Formula, Space group, Method, Remark, Formation energy per atom [eV per atom]
NaMgRhH6, F-43m, AM05, -, -0.29
TlInZnSiTe4, I222, SCAN, doubtful: it includes the strain energy of another functional's geometry, -0.24
BiGa₂Co₄Nb₄Sb, #82, DFT-LDA, doubtful: it includes the strain energy of another functional's geometry, -0.39
WCdS₄, #88, mBEEF, -, -0.47